Calculations on an O atom (bonded to 2 In and 2 Zn; 3.40 Å from the defect) at an O vacancy holding one H (charge -1; as H on metal; the missing O was bonded to 1 In and 3 Zn; nearest metals Zn at 2.2 Å, Zn at 2.2 Å, Zn at 2.2 Å, In at 2.3 Å and Zn at 2.7 Å) in amorphous In-Zn oxide (In:Zn = 1:1) with HSE06 on r2SCAN geometries (remark: such values missed their lab check; a learned potential made the glass; it may ionize in a larger cell; metals trap two of the electrons, and in HSE06 such forms are almost never as stable as charge +1) yield an oxygen-17 quadrupolar coupling C_Q of 3.05 MHz. Calculations on an aluminum–vacancy defect pair (AlSi–VC) in 3C-SiC (space group F4̄3m) (3C polytype, charge 0, spin 1/2, about Cs symmetry, nucleus: Al with 3 C at 1.96 to 1.97 Å, part of the defect, 3.1 Å from the atom with the most spin) with HSE yield an e²qQ/h of ²⁷Al of 22.7 MHz, an EFG asymmetry parameter η of 0.06, a site spin magnetisation (Voronoi-cell integration) of 0.028 electrons, an atomic s spin population ρs (PAW sphere) of -0.002 electrons, a local p-channel spin population (PAW-sphere projection) of -0.003 electrons and a d-orbital spin population in the atom's PAW sphere of 0.006 electrons. With r²SCAN, we obtain for Ti_Al substitutional defect at the coincidence-site interface of RuAl(110) and Ta-terminated WC-structured TaN(0001) (lowest-energy site, one solute atom per 1.51 nm², 6:10 surface unit cell match, twist angle 24.7°, TaN strain 1.6% and -0.5%) (remark: an idealized interface, with no sites tried inside the TaN) a shortest Ti-Ru distance from the solute of 2.57 Å, a shortest Ti-Al distance from the solute of 2.88 Å, a net atomic charge of the Ti solute (Bader) of 1.48 e and a Voronoi volume of the Ti solute of 14.0 Å3. Calculations on O interstitial near the amorphous HfO₂/amorphous In₂O₃ interface (host a-HfO₂, depth from interface 1: 3.1 Å, bonded neighbors: 3 Hf at q = 0, 3 Hf at q = -2) with TASK (remark: one site in one model; a metastable level in HSE06; includes a wider rearrangement of the stack; the defect moves or rebonds away from this site; not converged with the cell's size; its depth differs with its charge; the same calculation in HSE06 missed its lab check) yield a (0/-1) charge transition level above the VBM of amorphous In₂O₃ of 1.43 eV. With harmonic transition-state theory on rev-vdW-DF2, we obtain for the reaction C2H5* → C2H4* + H* on Al-terminated Al3Ta(110) precovered with 4.3 C2H5 per nm² (periodic surface cell of 1.4 square nanometres) (remark: this method missed its lab check on clean surfaces' barriers) a log10 of the forward rate constant in s⁻¹ at 200 °C of 2.0, a log10 of the forward rate constant in s⁻¹ at 300 °C of 3.8, a log10 of the forward rate constant in s⁻¹ at 400 °C of 5.1 and a log10 of the backward rate constant in site⁻¹ s⁻¹ at 300 °C and unit coverages of 3.5. With transition-state theory on rev-vdW-DF2//r2SCAN+rVV10, we obtain for the reaction O-W(NtBu)2(NMe2)* + H2O → O-W(NtBu)(NHtBu)(NMe2)(OH)* (addition across a double bond; following O-H* + W(NtBu)2(NMe2)2 → O-W(NtBu)2(NMe2)* + HNMe2; the grafted W is bonded to one O of the surface) on α-cristobalite SiO₂(101) at a hydroxyl coverage of 4.9 nm⁻² (one OH per silanol Si) (computational cell spanning 1.63 nm^2) (remark: not checked against measurements) a base-10 logarithm of the forward reaction rate (s⁻¹ per vacant site) for the gaseous reactant at 1 Torr and 200 °C of 4.6, a base-10 logarithm of the forward reaction rate (s⁻¹ per vacant site) for the gaseous reactant at 1 Torr and 300 °C of 4.1, a base-10 logarithm of the forward reaction rate (s⁻¹ per vacant site) for the gaseous reactant at 1 Torr and 400 °C of 3.8, a base-10 logarithm of the forward reaction rate constant (s⁻¹) from the adsorbed complex at 100 °C of 7.5, a base-10 logarithm of the forward reaction rate constant (s⁻¹) from the adsorbed complex at 200 °C of 8.5 and a base-10 logarithm of the forward reaction rate constant (s⁻¹) from the adsorbed complex at 300 °C of 9.2. Calculations on a C atom (in C3H9Si; bonded to 3 H and Si; one of 3 alike) of reacted SiHMe3 (split into C3H9Si (on O) and H (on La)) on bare hexagonal La2O3(0001) (coverage 0.83 per nm²) with HSE06 ΔSCF on r2SCAN+rVV10 geometries (remark: its lab check passed, but had no case like this; other products may be lower; a little less sure, as it converged slowly) yield a C 1s BE (vs. E_vac of the adsorbate-free surface, one-point calibration to experiment) of 288.98 eV. With r2SCAN+rVV10//rev-vdW-DF2, we obtain for the reaction CH2C(O)CCHC* + O* → CHC(O)CCHC* + OH* on Ir(100) (remark: not checked against measurements) a reaction energy for separately adsorbed reactants and products of -0.45 eV. With ωB97M-V/SMD//B3LYP-D4, we obtain for solution-phase oxidation of the Si-Si linkage of SiH₃-SiH₃ (a molecular cluster representing silicon) by HO₂⁻ in water (6 additional explicit water molecules, 1 M etchant, stepwise oxidation) (remark: this method missed its lab check; the change with temperature is unreliable) a Δ‡G at 80 °C (greatest increase from the reactants or any preceding local minimum) of 72.1 kJ mol⁻¹ and a common logarithm of the transition-state theory (TST) rate per bond per second in 1 molar etchant at 80 °C of 2.2. With RPBE + harmonic transition-state theory on rescaled r2SCAN geometries and vibrations, we obtain for Clᵢ migration in Ag (space group Fm3̄m) (p(Cl₂) = 1 bar, dilute-solution approximation, compound formation neglected) (remark: not checked against measurements) a log10 permeability in atoms/(m·s) at 100 °C of -13.8, a log10 permeability in atoms/(m·s) at 400 °C of 0.4 and a log10 permeability in atoms/(m·s) at 800 °C of 7.0. With HSE, we obtain for interstitial O near the interface of amorphous Al2O3 on amorphous In3GaZn2O8 (2.6 Å into the amorphous In3GaZn2O8 from interface 2, bonded to 1 O + 1 Zn at charge +1, bonded to 1 Ga + 1 In + 1 Zn at charge -2) (remark: one site in one model; this method missed its lab check) an A_iso(17O) of the atom with the highest spin population, q = +1 of -56.3 MHz. Calculations on the gas-phase protolysis SiHCl3 + PH3 → PH2SiCl3 + H2 with ωB97M-V//ωB97X-D3(BJ) yield an Eckart tunneling correction factor for the highest transition state at 100 °C of 16, an Eckart tunneling correction factor for the highest transition state at 200 °C of 3.8, an Eckart tunneling correction factor for the highest transition state at 300 °C of 2.3 and an Eckart tunneling correction factor for the highest transition state at 400 °C of 1.8. With r2SCAN on HSE06 geometries, we obtain for Bi on Al's site in alpha-Al2O3 (space group R-3c) (charge -1, spin 1/2, about C3 symmetry, nucleus: Al with 6 O at 1.80 to 1.99 Å, 3.92 Å from the atom with the most spin, mean of 3 alike) (remark: the isotropic part lacks core polarization) a ²⁷Al isotropic hyperfine coupling constant of 4.27 MHz and a ²⁷Al anisotropic hyperfine constant b (A∥ = a + 2b) of 0.51 MHz. Calculations on a bilayer of MoSSe (S-Mo-Se from the bottom) on MoSSe (Se-Mo-S from the bottom) midway between AbA BcB and AbA CaC stacking (under 8 GPa of vertical compressive stress, atomic planes lettered upward, capitals mark anions) with optB86b-vdW (remark: not checked against measurements; sensitive to the choice of valence shells) yield a stacking energy (enthalpy) relative to AbA BcB of 61.18 meV per unit cell and a d_int (distance between the layers' facing atomic planes) of 2.593 Å. Calculations on a free-standing 0.8 nm thick (100) film of CuAl2 (space group I4/mcm) (8 atomic layers, both faces Al-terminated and cut 1.09 Å above the next Al layer, with 3.5 N atoms/nm² adsorbed in an ordered layer on the top face, 300 K, current along [001]) with r²SCAN (remark: not checked against measurements; partly reconstructed from the ideal cut) yield a ballistic Landauer conductance per unit width at μ − EF = -0.2 eV of 4.75 G₀/nm, a ballistic Landauer conductance per unit width at μ − EF = -0.1 eV of 5.70 G₀/nm, a ballistic Landauer conductance per unit width at μ − EF = +0.1 eV of 4.94 G₀/nm and a ballistic Landauer conductance per unit width at μ − EF = +0.2 eV of 4.57 G₀/nm. Calculations on a C atom (bonded to 3 H and Al, and to Hf of the surface) of intact adsorbed AlHMe2 on hydroxylated monoclinic HfO2(-111), with 2.3 terminal OH and 2.3 bridging OH per nm² (coverage 0.76 per nm²) with r2SCAN on r2SCAN+rVV10 geometries (remark: a bond of the surface opens) yield a ground-state partial charge on C from Bader analysis of -0.71 e, a final-state Bader charge of C, including the core-hole charge of -1.37 e and an extra electrons in the adsorbate's Bader volumes with the core hole relative to the ground state (overestimate of charge transfer) of 0.19.